DFT results

Compound	Space group	Theory	Compression modulus [GPa]
FeCo3Pt2Ni6	No. 71	PET-OMat-S (machine-learned potential)	182
As3PTe6	No. 8	r²SCAN+D3(BJ)	29